Computed values

Crystal	Symmetry	System	Functional	Result
Fr2Na3Br5	C2/m, No. 12	(100) facet, 13.2 Å thick film	r2SCAN+rVV10	electron affinity 1.48 eV
SrTiSi2O7	Cmcm, No. 63	Fe atom occupying a Si lattice site, 1 out of 8	r²SCAN	total spin magnetic moment of the cell 4 μB; maximum local spin moment 3.031 μB
LaIrSb	P31m, No. 157	neutral vacancy on the Sb sublattice, 27-atom simulation cell	PBEsol	density of states N(E) averaged over approximately EF ± 0.4 eV 0.415 states/eV per atom
CrPdAs	P-62m, No. 189	(10-10) facet, 22.4 Å thick film	PET-OMat-S (machine-learned potential)	surface energy 0.89 J m⁻²
MgYPt2	Fm-3m, No. 225	neutral Y-on-Pt antisite, 32-atom simulation cell	AM05	density of states N(E) averaged over approximately EF ± 0.4 eV 0.477 states/eV per atom
IrPtGe	F-43m, No. 216	neutral Pt interstitial, 24-atom host supercell, chemical potentials taken from the elemental phases	PBEsol	ΔEf 2.10 eV
CuAl2-type AgIn2	-	Ti atom occupying an In lattice site, 1 out of 16	LDA	density of states N(E) averaged over approximately EF ± 0.4 eV 0.510 states/eV per atom; total spin magnetic moment of the cell 0.000 μB; maximum local spin moment 0.000 μB
TiCoAl5	P4/mmm, No. 123	neutral vacancy on the Ti sublattice, 28-atom simulation cell	SCAN	density of states N(E) averaged over approximately EF ± 0.4 eV 0.368 states/eV per atom